Computed values

Crystal & Symmetry & Functional & Shear modulus [GPa] & Young's modulus E [GPa] \\
\hline
FeCo2Si6 & P-3m1 & DFT-r2SCAN & 66 & 176 \\
DyYGaAlO$_6$ & P-1, #2 & DFT-r2SCAN & 109 & 278 \\